First-principles data

Formula; Symmetry; Case; Functional; Remark; ²⁵Mg Fermi contact term a_iso [MHz]; Anisotropic ²⁵Mg hyperfine coupling constant b (A∥ = a + 2b) [MHz]
ZB GaAs; -; Mg–vacancy defect pair (MgGa–VAs), charge +1, spin 1/2, about C3v symmetry, nucleus: Mg with 3 As at 2.55 to 2.56 Å, part of the defect, 4.09 Å from the atom with the most spin; hybrid DFT (HSE06); "this charge is never the stable one; not fully relaxed; the isotropic part lacks core polarization"; -5.04; -1.24
rock-salt MgO; -; Na–H defect pair (Na_Mg–Hᵢ), charge -1, spin 1/2, about C3v symmetry, nucleus: Mg with 6 O at 2.05 to 2.14 Å, 3.45 Å from the atom with the most spin, mean of 6 alike; hybrid DFT (HSE06); "this charge is never the stable one; the isotropic part lacks core polarization"; -0.33; -0.13
low quartz (SiO₂); -; Mg–Cu defect pair (Mg_Si–Cuᵢ), charge +2, spin 3/2, about C1 symmetry, nucleus: Mg with 4 O at 1.91 to 1.95 Å, part of the defect, 1.95 Å from the atom with the most spin; hybrid DFT (HSE06); the isotropic part lacks core polarization; 2.74; 0.06
4H-SiC; P6₃mc; Mg–F defect pair (Mg_Si–Fᵢ), 4H polytype, charge +1, spin 1, on the quasi-cubic site of Si, about Cs symmetry, nucleus: Mg with 1 F at 1.78 Å, 4 C at 2.03 to 2.23 Å and 3 Si at 2.55 to 2.58 Å, part of the defect, 2.12 Å from the atom with the most spin; hybrid DFT (HSE06); the isotropic part lacks core polarization; 4.31; 1.71